| compound | symmetry | case | method | remark | result |
|---|---|---|---|---|---|
| Co3Cu2 | No. 156 | +2% (0001) biaxial strain, out-of-plane dimension fixed | PBE | doubtful | strain energy per atom 11.46 meV per atom |
| O4Sr2Zr | No. 55 | (010)-plane biaxial strain: -1% | MACE-MPA-0+D3(BJ) (machine-learned potential) | - | strain energy per atom 1.808 meV per atom; direction-averaged in-plane stress σ_ip (positive for tension) -1.940 GPa |
| AsN2Sb | - | free-standing 2D crystal, in-plane ε_xx = ε_yy = +1.5% | PBE | - | strain energy per atom 3.361 meV per atom; mean normal membrane stress (tension positive) 1.140 N/m |
| In3Sn | Cmmm | -0.75% biaxial strain in the (010) plane | PET-OMAD-S (machine-learned potential) | doubtful: it relaxed to a cell whose proportions differ from the given one's by over 8% | strain energy per atom 0.065 meV per atom; direction-averaged in-plane stress σ_ip (positive for tension) -0.065 GPa |